Relaxed structures from a DFT study of an O vacancy near the interface of HfO2 on GaN(0001)

They can include metastable forms and reference structures, such as a clean host or a free molecule. Learned potentials proposed many of the starting structures, and made any amorphous part.

A periodic cell (Ga75H4Hf36N75O72, charge +2), relaxed in HSE06:
262
Lattice="11.4785 0 0 -0.4415 11.47 0 0.3635 -0.1144 23.3649" pbc="T T T"
N 6.733 0.478 0.093
N 5.779 3.492 0.108
N 2.575 4.106 0.097
N 10.276 7.912 0.068
N 1.006 10.321 0.079
N 0.631 1.8 0.209
N 8.97 2.676 0.172
N 10.994 4.784 0.178
N 4.858 6.481 0.202
N 7 8.694 0.201
N 4.146 9.411 0.183
N 8.011 5.699 0.296
N 1.83 7.085 0.254
N 9.361 11.024 0.271
N 3.677 1.082 0.376
Ga 8.839 9.148 0.647
Ga 0.545 8.496 0.72
Ga 8.496 0.916 0.816
Ga 7.548 3.864 0.826
Ga 4.38 4.665 0.758
Ga 9.836 6.162 0.829
Ga 5.833 10.127 0.826
Ga 2.81 10.689 0.761
Ga 0.142 0.074 0.899
Ga 5.41 1.722 0.856
Ga 10.74 3.019 0.901
Ga 1.241 5.317 0.886
Ga 2.292 2.324 0.96
Ga 6.644 6.932 0.97
Ga 3.544 7.715 0.955
N 0.497 8.491 2.711
N 8.878 9.232 2.678
N 2.72 10.761 2.75
N 0.067 0.053 2.822
N 8.46 0.846 2.767
N 5.376 1.631 2.796
N 7.562 3.901 2.787
N 4.429 4.665 2.751
N 1.341 5.399 2.825
N 9.767 6.187 2.789
N 5.807 10.062 2.784
N 2.274 2.358 2.877
N 10.665 3.096 2.853
N 6.657 6.947 2.867
N 3.562 7.723 2.865
Ga 6.697 0.356 3.418
Ga 3.613 1.065 3.411
Ga 8.884 2.62 3.429
Ga 5.781 3.421 3.406
Ga 2.691 4.155 3.444
Ga 11.061 4.896 3.45
Ga 8.008 5.679 3.437
Ga 4.877 6.431 3.437
Ga 1.775 7.204 3.41
Ga 10.203 7.992 3.361
Ga 7.128 8.767 3.386
Ga 4.045 9.519 3.417
Ga 0.963 10.243 3.403
Ga 9.318 10.999 3.379
Ga 0.499 1.833 3.473
N 10.187 7.99 5.336
N 9.306 11.024 5.349
N 6.674 0.336 5.366
N 3.583 1.077 5.366
N 0.472 1.848 5.424
N 8.867 2.623 5.398
N 5.778 3.401 5.363
N 2.68 4.153 5.394
N 11.058 4.912 5.412
N 7.984 5.692 5.388
N 4.882 6.451 5.381
N 1.781 7.208 5.37
N 7.109 8.757 5.35
N 4.021 9.507 5.371
N 0.928 10.257 5.368
Ga 11.508 0.047 5.99
Ga 8.433 0.826 5.994
Ga 5.347 1.604 5.972
Ga 2.257 2.351 5.978
Ga 10.626 3.13 6.026
Ga 7.541 3.908 5.994
Ga 4.451 4.67 5.984
Ga 1.352 5.431 6.001
Ga 9.747 6.221 5.992
Ga 6.649 6.983 5.98
Ga 3.55 7.728 5.985
Ga 0.461 8.479 6
Ga 8.865 9.249 6.002
Ga 5.783 10.021 5.99
Ga 2.692 10.767 5.996
N 5.337 1.599 7.922
N 2.241 2.346 7.937
N 4.44 4.673 7.923
N 6.627 6.997 7.939
N 3.531 7.727 7.948
N 5.761 10.025 7.944
N 11.491 0.058 7.959
N 8.414 0.829 7.961
N 10.614 3.137 8.044
N 7.533 3.921 7.964
N 1.343 5.424 7.97
N 9.735 6.232 7.954
N 0.443 8.47 7.963
N 8.851 9.261 7.967
N 2.673 10.766 7.953
Ga 3.582 1.078 8.541
Ga 0.493 1.821 8.539
Ga 8.806 2.604 8.549
Ga 5.745 3.386 8.52
Ga 2.687 4.134 8.515
Ga 7.96 5.743 8.541
Ga 4.863 6.461 8.55
Ga 6.642 0.323 8.583
Ga 11.044 4.978 8.562
Ga 1.777 7.215 8.589
Ga 10.158 8.002 8.645
Ga 7.082 8.776 8.607
Ga 4.01 9.498 8.58
Ga 0.902 10.249 8.559
Ga 9.287 11.029 8.621
N 6.639 0.342 10.538
N 3.584 1.077 10.492
N 5.743 3.389 10.457
N 2.702 4.093 10.455
N 7.938 5.785 10.482
N 4.827 6.453 10.502
N 3.998 9.493 10.543
N 0.886 10.243 10.504
N 0.471 1.847 10.578
N 8.803 2.623 10.609
N 11.019 4.958 10.595
N 1.74 7.172 10.574
N 10.142 8.009 10.619
N 7.061 8.815 10.562
N 9.281 11.058 10.582
Ga 10.598 3.142 10.755
Ga 7.476 4.008 10.964
Ga 5.337 1.626 11.139
Ga 2.281 2.332 11.078
Ga 4.444 4.663 11.079
Ga 1.384 5.329 11.056
Ga 6.582 7.043 11.11
Ga 2.653 10.764 11.066
Ga 11.497 0.016 11.181
Ga 8.377 0.793 11.216
Ga 3.515 7.722 11.158
Ga 0.434 8.495 11.179
Ga 5.731 10.066 11.239
Ga 9.649 6.25 11.28
Ga 8.81 9.281 11.324
O 7.289 4.245 12.787
O 1.739 5.039 12.886
O 6.199 7.155 12.925
H 8.719 9.434 12.885
O 2.537 10.911 12.885
O 11.667 0.037 13.005
O 5.383 1.659 13
O 2.371 2.285 12.997
O 4.499 4.565 12.969
O 3.301 7.821 13.021
O 8.164 0.829 13.131
O 9.429 6.274 13.09
O 0.638 8.469 13.08
O 5.587 10.223 13.124
Hf 1.514 6.798 13.878
Hf 7.603 2.667 13.969
Hf 4.087 0.631 14.125
Hf 3.058 3.852 14.143
Hf 6.128 5.463 14.051
Hf 0.716 1.502 14.173
Hf 4.936 8.486 14.188
Hf 1.488 9.832 14.449
Hf 7.114 11.031 14.706
O 9.143 3.705 14.76
O 11.473 5.84 14.933
O 4.734 6.562 14.879
O 6.827 8.979 14.919
Hf 9.426 5.923 14.989
O 3.481 10.154 15.019
O 2.045 0.438 15.096
O 6.196 3.549 15.091
O 1.419 3.103 15.311
O 2.542 5.502 15.277
O 10.619 1.488 15.387
O 1.923 7.985 15.428
O 5.666 0.366 15.49
O 3.905 2.331 15.483
O 7.422 6.072 15.5
O 7.816 1.488 15.682
O 0.044 9.837 15.842
O 8.719 10.489 15.82
O 9.638 7.682 16.196
O 4.56 8.468 16.326
Hf 0.885 4.758 16.447
Hf 3.625 6.786 16.596
Hf 7.863 8.67 16.614
Hf 5.887 2.131 16.739
Hf 9.305 2.788 16.687
Hf 10.389 11.365 16.7
Hf 4.411 10.423 16.944
O 9.26 4.961 16.985
O 5.022 5.325 17.106
O 6.446 10.158 17.11
Hf 2.532 2.07 17.225
Hf 11.419 8.301 17.367
O 0.847 1.058 17.537
O 7.423 3.214 17.465
O 11.187 3.531 17.5
O 2.511 4.223 17.475
Hf 7.108 5.295 17.562
O 0.347 6.249 17.649
O 3.523 0.351 17.743
O 7.05 7.342 17.915
O 9.802 1.206 17.965
O 1.768 8.697 17.998
O 6.002 0.664 18.247
O 4.409 2.658 18.209
O 10.645 10.002 18.221
O 3.426 6.647 18.64
O 8.259 9.416 18.69
Hf 4.032 4.672 18.832
Hf 10.267 5.371 18.81
O 4.511 9.642 18.803
O 10.274 7.491 19.14
Hf 11.411 2.083 19.171
O 8.332 5.628 19.184
Hf 6.476 10.417 19.181
O 1.929 2.543 19.326
O 6.025 4.674 19.252
O 10.004 3.536 19.642
Hf 2.915 8.583 19.576
Hf 4.371 0.914 19.711
Hf 7.976 7.523 19.809
Hf 9.7 10.298 19.977
O 11.429 0.408 20.339
O 2.576 10.466 20.336
O 8.413 0.03 20.404
O 6.478 8.806 20.445
O 5.581 2.329 20.747
O 5.365 11.358 20.725
O 1.607 4.912 20.826
O 1.492 7.547 20.817
O 4.143 4.688 20.951
O 10.211 5.73 21.044
O 11.382 9.608 21.008
O 4.052 7.635 21.079
O 9.128 8.641 21.099
Hf 6.207 4.316 21.195
O 2.951 1.325 21.264
O 11.539 2.715 21.286
O 7.96 3.221 21.299
O 6.889 6.385 21.299
Hf 10.959 7.632 21.275
Hf 7.155 1.218 21.474
Hf 1.965 3.112 21.541
Hf 1.147 11.127 21.457
Hf 9.945 3.818 21.697
Hf 2.783 6.21 21.709
Hf 5.757 7.981 22.096
H 9.761 11.017 22.627
H 3.959 1.064 22.727
H 8.235 5.807 22.672

A periodic cell (Ga75H4Hf36N75O72, charge +2), relaxed in HSE06:
262
Lattice="11.4785 0 0 -0.4415 11.47 0 0.3635 -0.1144 23.3649" pbc="T T T"
N 6.737 0.478 0.091
N 5.78 3.499 0.116
N 2.578 4.111 0.102
N 10.277 7.916 0.064
N 1.002 10.328 0.078
N 0.628 1.815 0.229
N 8.968 2.686 0.187
N 10.996 4.792 0.192
N 4.862 6.488 0.216
N 7.003 8.696 0.205
N 4.148 9.415 0.188
N 8.011 5.705 0.302
N 1.835 7.088 0.256
N 9.366 11.029 0.273
N 3.677 1.09 0.384
Ga 8.842 9.151 0.64
Ga 0.547 8.496 0.712
Ga 8.497 0.922 0.811
Ga 5.416 1.728 0.85
Ga 7.546 3.872 0.829
Ga 4.383 4.671 0.757
Ga 9.836 6.17 0.827
Ga 5.835 10.128 0.825
Ga 2.811 10.694 0.752
Ga 0.145 0.084 0.9
Ga 10.737 3.031 0.908
Ga 1.245 5.322 0.885
Ga 2.295 2.338 0.964
Ga 6.646 6.937 0.976
Ga 3.546 7.719 0.957
N 0.5 8.492 2.712
N 8.883 9.235 2.68
N 2.725 10.763 2.748
N 0.072 0.058 2.835
N 8.464 0.849 2.766
N 5.385 1.635 2.797
N 7.564 3.908 2.795
N 4.436 4.67 2.757
N 1.346 5.405 2.828
N 9.768 6.196 2.793
N 5.813 10.066 2.79
N 2.279 2.362 2.894
N 10.669 3.1 2.874
N 6.663 6.951 2.876
N 3.566 7.727 2.872
Ga 6.704 0.359 3.423
Ga 3.626 1.063 3.402
Ga 8.879 2.621 3.424
Ga 5.785 3.424 3.41
Ga 2.698 4.168 3.439
Ga 11.066 4.91 3.442
Ga 8.014 5.683 3.445
Ga 4.883 6.435 3.44
Ga 1.78 7.209 3.413
Ga 10.207 7.998 3.367
Ga 7.135 8.771 3.39
Ga 4.051 9.523 3.418
Ga 0.973 10.241 3.395
Ga 9.315 11 3.373
Ga 0.505 1.836 3.479
N 10.195 7.996 5.349
N 9.303 11.023 5.349
N 6.69 0.34 5.377
N 3.603 1.072 5.364
N 8.861 2.62 5.398
N 5.784 3.403 5.373
N 2.691 4.168 5.392
N 11.067 4.927 5.407
N 7.995 5.691 5.4
N 4.891 6.454 5.386
N 1.787 7.208 5.378
N 7.119 8.759 5.358
N 4.028 9.512 5.377
N 0.944 10.25 5.367
N 0.481 1.849 5.474
Ga 2.308 2.367 5.938
Ga 11.506 0.007 5.954
Ga 8.444 0.827 6.02
Ga 5.363 1.605 5.983
Ga 10.602 3.163 5.982
Ga 7.544 3.91 6.01
Ga 4.463 4.677 5.994
Ga 1.358 5.433 6.015
Ga 9.755 6.227 6.008
Ga 6.658 6.985 5.985
Ga 3.558 7.73 5.987
Ga 0.472 8.476 6.013
Ga 8.87 9.251 6.018
Ga 5.793 10.024 5.995
Ga 2.702 10.768 6.008
N 5.346 1.599 7.933
N 2.27 2.355 7.928
N 4.446 4.668 7.934
N 6.64 6.999 7.943
N 3.539 7.726 7.947
N 5.774 10.03 7.948
N 11.496 0.044 7.96
N 8.44 0.832 7.995
N 10.618 3.146 8.036
N 7.552 3.913 7.98
N 1.347 5.414 7.983
N 9.754 6.221 7.97
N 0.457 8.48 7.978
N 8.869 9.273 7.988
N 2.677 10.775 7.97
Ga 0.489 1.839 8.14
Ga 5.758 3.386 8.536
Ga 2.696 4.14 8.547
Ga 7.971 5.742 8.549
Ga 6.655 0.325 8.599
Ga 3.596 1.083 8.57
Ga 8.829 2.606 8.609
Ga 11.056 4.966 8.618
Ga 4.873 6.46 8.554
Ga 1.787 7.21 8.596
Ga 7.094 8.779 8.614
Ga 4.023 9.496 8.578
Ga 0.912 10.255 8.596
Ga 10.169 7.999 8.654
Ga 9.306 11.033 8.682
N 3.577 1.1 10.512
N 5.752 3.39 10.468
N 2.694 4.062 10.48
N 7.945 5.788 10.483
N 4.832 6.446 10.498
N 4.012 9.49 10.531
N 0.881 10.267 10.54
N 6.652 0.346 10.55
N 8.834 2.627 10.64
N 11.033 4.926 10.627
N 1.752 7.16 10.568
N 10.154 8.001 10.618
N 7.074 8.819 10.565
N 9.33 11.067 10.653
Ga 10.616 3.13 11.025
Ga 7.486 4.015 10.978
Ga 2.675 10.765 11.05
Ga 4.446 4.66 11.1
Ga 1.399 5.321 11.103
Ga 6.587 7.045 11.111
Ga 5.356 1.635 11.172
Ga 2.305 2.338 11.239
Ga 3.524 7.718 11.155
Ga 0.449 8.479 11.182
Ga 5.741 10.066 11.248
Ga 8.389 0.793 11.252
Ga 9.657 6.246 11.284
Ga 8.82 9.261 11.345
Ga 11.513 -0.048 11.424
N 0.424 1.897 11.572
O 7.277 4.268 12.791
O 1.793 5.022 12.916
O 6.188 7.186 12.915
H 8.736 9.391 12.902
O 2.609 10.918 12.854
O 5.513 1.683 13.041
O 4.519 4.597 12.973
O 3.307 7.824 13.005
O 8.192 0.818 13.148
O 2.707 2.227 13.108
O 9.402 6.277 13.083
O 0.642 8.418 13.059
O 5.59 10.234 13.123
O -0.084 11.135 13.262
Hf 7.492 2.651 13.944
Hf 1.535 6.794 13.898
Hf 0.722 1.537 13.984
Hf 4.073 0.662 14.119
Hf 6.136 5.517 14.051
Hf 3.168 3.863 14.249
Hf 4.895 8.518 14.192
Hf 1.416 9.908 14.379
O 9.081 3.71 14.735
Hf 7.098 11.03 14.719
O 11.465 5.822 14.909
O 4.717 6.583 14.886
O 6.805 8.979 14.911
Hf 9.424 5.912 14.98
O 3.45 10.182 15.012
O 2.065 0.51 15.052
O 6.149 3.594 15.104
O 1.408 3.105 15.207
O 10.667 1.485 15.262
O 2.542 5.507 15.329
O 1.925 7.983 15.428
O 5.648 0.379 15.507
O 7.419 6.123 15.508
O 3.938 2.346 15.571
O 7.791 1.501 15.668
O 8.715 10.48 15.796
O 0.064 9.822 15.852
O 9.639 7.678 16.189
O 4.552 8.492 16.321
Hf 0.872 4.721 16.415
Hf 9.282 2.797 16.627
Hf 3.581 6.837 16.608
Hf 7.854 8.651 16.595
Hf 10.406 11.381 16.61
Hf 5.875 2.129 16.766
Hf 4.391 10.434 16.934
O 9.246 4.961 16.966
O 4.988 5.333 17.106
O 6.443 10.165 17.092
Hf 2.523 2.03 17.218
Hf -0.053 8.302 17.343
O 0.83 1.05 17.522
O 7.42 3.22 17.455
O 11.161 3.511 17.465
O 2.482 4.156 17.472
Hf 7.086 5.299 17.546
O 0.338 6.228 17.614
O 3.501 0.326 17.777
O 9.793 1.202 17.886
O 7.028 7.342 17.914
O 1.782 8.67 17.994
O 10.63 10.008 18.174
O 5.992 0.658 18.254
O 4.387 2.631 18.252
O 3.4 6.635 18.649
O 8.249 9.393 18.674
Hf 4.015 4.662 18.809
Hf 10.258 5.367 18.779
O 4.511 9.628 18.795
Hf 11.374 2.064 19.143
O 10.281 7.483 19.131
O 6.014 4.653 19.236
O 8.321 5.623 19.164
Hf 6.472 10.402 19.162
O 1.874 2.526 19.351
O 10.004 3.542 19.63
Hf 2.918 8.572 19.579
Hf 4.364 0.896 19.723
Hf 7.972 7.514 19.8
Hf 9.704 10.279 19.936
O 11.417 0.393 20.32
O 2.58 10.456 20.34
O 8.416 0.021 20.375
O 6.479 8.798 20.443
O 5.369 11.339 20.724
O 5.578 2.311 20.764
O 1.582 4.899 20.848
O 1.493 7.534 20.821
O 4.14 4.693 20.936
O 10.19 5.728 21.04
O 11.388 9.592 20.976
O 4.051 7.626 21.087
O 9.129 8.635 21.085
Hf 6.195 4.3 21.175
O 2.94 1.311 21.272
O 11.494 2.682 21.298
O 7.956 3.204 21.294
O 6.882 6.372 21.296
Hf 10.956 7.619 21.259
Hf 1.137 11.111 21.439
Hf 7.16 1.196 21.459
Hf 1.917 3.085 21.526
Hf 9.926 3.817 21.684
Hf 2.78 6.192 21.707
Hf 5.76 7.972 22.089
H 9.767 11.019 22.628
H 3.95 1.077 22.735
H 8.229 5.809 22.677

A periodic cell (Ga75H4Hf36N75O72, charge +1, net moment 1 μB), relaxed in HSE06:
262
Lattice="11.4785 0 0 -0.4415 11.47 0 0.3635 -0.1144 23.3649" pbc="T T T"
N 6.731 0.466 0.078
N 5.773 3.482 0.114
N 2.569 4.086 0.108
N 10.264 7.908 0.07
N 1.001 10.306 0.074
N 0.618 1.758 0.214
N 8.972 2.661 0.166
N 10.994 4.767 0.188
N 4.851 6.468 0.195
N 6.992 8.682 0.209
N 4.143 9.401 0.187
N 8.008 5.686 0.295
N 1.824 7.079 0.256
N 9.353 11.002 0.276
N 3.674 1.065 0.366
Ga 0.535 8.486 0.722
Ga 8.829 9.134 0.657
Ga 8.494 0.901 0.808
Ga 7.55 3.848 0.823
Ga 4.373 4.653 0.765
Ga 9.835 6.154 0.826
Ga 5.83 10.118 0.83
Ga 2.803 10.674 0.76
Ga 0.132 0.043 0.907
Ga 5.409 1.706 0.85
Ga 10.744 2.994 0.899
Ga 1.24 5.304 0.887
Ga 2.279 2.298 0.951
Ga 6.635 6.917 0.967
Ga 3.546 7.703 0.957
N 0.498 8.471 2.715
N 8.877 9.211 2.686
N 2.72 10.743 2.749
N 0.066 0.027 2.827
N 8.462 0.825 2.76
N 5.379 1.611 2.792
N 10.668 3.074 2.848
N 7.565 3.881 2.784
N 4.431 4.646 2.755
N 1.346 5.38 2.822
N 9.769 6.168 2.786
N 5.809 10.045 2.786
N 2.276 2.337 2.869
N 6.658 6.925 2.867
N 3.565 7.704 2.867
Ga 6.703 0.338 3.424
Ga 3.615 1.048 3.412
Ga 8.888 2.597 3.429
Ga 5.786 3.401 3.409
Ga 2.691 4.133 3.448
Ga 11.064 4.874 3.446
Ga 8.012 5.657 3.441
Ga 4.88 6.41 3.443
Ga 1.777 7.183 3.415
Ga 10.204 7.97 3.369
Ga 7.128 8.745 3.393
Ga 4.047 9.502 3.419
Ga 0.964 10.223 3.41
Ga 9.316 10.979 3.387
Ga 0.502 1.809 3.471
N 10.193 7.962 5.342
N 6.687 0.313 5.37
N 3.591 1.058 5.365
N 0.482 1.823 5.411
N 8.876 2.594 5.389
N 5.789 3.379 5.365
N 2.686 4.131 5.395
N 11.068 4.886 5.398
N 7.994 5.663 5.392
N 4.89 6.426 5.384
N 1.788 7.182 5.374
N 7.115 8.731 5.355
N 4.03 9.484 5.371
N 0.935 10.235 5.371
N 9.311 11.001 5.353
Ga 11.514 0.032 5.999
Ga 8.446 0.807 6.016
Ga 5.358 1.58 5.975
Ga 2.258 2.329 5.987
Ga 10.637 3.104 6.03
Ga 7.559 3.874 6.008
Ga 4.458 4.644 5.991
Ga 1.351 5.401 6.015
Ga 9.762 6.184 6.003
Ga 6.66 6.954 5.988
Ga 3.558 7.704 5.988
Ga 0.469 8.456 6.003
Ga 8.874 9.227 6.008
Ga 5.793 9.999 5.998
Ga 2.702 10.746 5.997
N 5.356 1.57 7.92
N 2.245 2.325 7.938
N 4.455 4.643 7.93
N 6.643 6.965 7.946
N 3.544 7.701 7.947
N 11.501 0.043 7.958
N 8.437 0.804 7.98
N 10.634 3.104 8.001
N 7.563 3.875 7.974
N 1.34 5.391 7.98
N 9.757 6.181 7.96
N 0.457 8.45 7.962
N 8.866 9.234 7.97
N 5.775 9.999 7.952
N 2.691 10.743 7.95
Ga 3.593 1.065 8.533
Ga 5.77 3.354 8.524
Ga 2.693 4.111 8.524
Ga 7.98 5.7 8.541
Ga 0.912 10.24 8.548
Ga 6.665 0.3 8.595
Ga 0.485 1.816 8.586
Ga 8.875 2.576 8.611
Ga 11.044 4.896 8.624
Ga 4.873 6.434 8.555
Ga 1.786 7.183 8.58
Ga 10.168 7.958 8.63
Ga 7.099 8.748 8.611
Ga 4.021 9.472 8.585
Ga 9.311 11.002 8.642
N 3.611 1.068 10.47
N 5.763 3.356 10.457
N 2.711 4.085 10.465
N 7.956 5.732 10.479
N 4.837 6.432 10.511
N 0.91 10.232 10.486
N 6.662 0.305 10.553
N 0.507 1.804 10.572
N 8.857 2.576 10.623
N 11.025 4.89 10.628
N 1.759 7.153 10.559
N 10.152 7.961 10.59
N 7.08 8.776 10.566
N 4.011 9.464 10.554
N 9.316 11.018 10.615
Ga 7.519 3.938 10.947
Ga 2.677 10.763 11.041
Ga 2.299 2.311 11.073
Ga 4.462 4.629 11.07
Ga 1.376 5.317 11.059
Ga 6.613 6.993 11.082
Ga 0.442 8.48 11.105
Ga 11.539 0.002 11.21
Ga 8.403 0.762 11.233
Ga 5.353 1.593 11.156
Ga 10.647 3.076 11.228
Ga 3.515 7.696 11.172
Ga 5.751 10.032 11.242
Ga 9.675 6.199 11.271
Ga 8.841 9.232 11.329
O 7.355 4.143 12.775
O 2.559 10.993 12.845
O 1.747 5.149 12.901
O 6.258 7.055 12.912
H 8.783 9.328 12.887
O 5.365 1.582 12.998
O 2.403 2.361 12.995
O 4.52 4.529 12.958
O 0.623 8.547 12.98
O 0.299 -0.018 13.073
O 9.395 6.276 13.082
O 3.313 7.796 13.069
O 5.629 10.098 13.136
O 8.168 0.748 13.172
Hf 1.458 6.938 13.889
Hf 7.734 2.602 13.99
Hf 6.197 5.315 14.036
Hf 0.549 1.713 14.07
Hf 2.991 3.979 14.114
Hf 5.082 8.324 14.099
Hf 3.959 0.752 14.155
Hf 1.294 10.078 14.309
O 9.157 3.745 14.828
Hf 7.023 10.997 14.769
O 11.45 5.857 14.909
O 4.822 6.429 14.879
O 6.902 8.911 14.928
O 1.91 0.683 15.04
O 6.247 3.471 15.046
Hf 9.418 5.948 14.979
O 3.177 10.362 15.13
O 1.343 3.246 15.244
O 2.509 5.684 15.301
O 10.553 1.581 15.389
O 1.491 8.161 15.444
O 5.586 0.384 15.482
O 3.877 2.452 15.498
O 7.423 5.988 15.514
O 7.797 1.482 15.732
O -0.086 10.045 15.742
O 8.675 10.55 15.862
O 9.649 7.722 16.145
O 4.434 8.48 16.129
Hf 0.869 4.863 16.462
Hf 3.769 6.689 16.602
Hf 7.926 8.719 16.636
Hf 10.784 0.004 16.707
Hf 5.878 2.152 16.712
Hf 9.299 2.866 16.752
Hf 4.287 10.421 16.876
O 9.259 5.02 17.042
O 6.363 10.155 17.022
O 5.066 5.263 17.129
Hf 0.079 8.425 17.107
Hf 2.519 2.121 17.181
O 2.537 4.291 17.416
O 0.829 1.135 17.548
O 7.402 3.249 17.483
O 11.208 3.611 17.527
Hf 7.13 5.315 17.607
O 0.305 6.369 17.64
O 3.495 0.407 17.744
O 7.068 7.369 17.911
O 9.794 1.293 18.016
O 1.795 8.821 17.987
O 10.643 10.007 18.142
O 5.998 0.695 18.237
O 4.409 2.688 18.202
O 3.437 6.648 18.632
O 8.231 9.473 18.665
O 4.491 9.626 18.741
Hf 10.266 5.448 18.849
Hf 3.991 4.647 18.881
Hf 6.43 10.437 19.12
Hf 11.443 2.156 19.188
O 8.317 5.639 19.247
O 10.164 7.501 19.242
O 1.98 2.642 19.304
O 5.984 4.732 19.299
Hf 2.904 8.614 19.567
Hf 4.369 0.959 19.682
O 10.017 3.581 19.662
Hf 7.981 7.563 19.818
Hf 9.716 10.335 19.921
O 11.44 0.451 20.313
O 8.405 0.055 20.366
O 6.46 8.842 20.435
O 2.584 10.483 20.354
O 5.793 -0.096 20.69
O 5.592 2.35 20.734
O 1.608 4.965 20.784
O 1.476 7.589 20.817
O 4.093 4.632 20.992
O 11.381 9.655 20.984
O 10.236 5.743 21.105
O 4.053 7.644 21.067
O 9.102 8.741 21.117
O 2.949 1.356 21.24
Hf 6.213 4.323 21.222
O 11.599 2.765 21.287
O 7.958 3.239 21.31
O 6.895 6.416 21.318
Hf 10.925 7.684 21.259
Hf 7.159 1.214 21.449
Hf 2.036 3.178 21.515
Hf 1.146 11.162 21.461
Hf 9.97 3.83 21.711
Hf 2.763 6.261 21.702
Hf 5.764 7.995 22.084
H 9.752 10.964 22.629
H 3.963 1.048 22.716
H 8.239 5.8 22.672
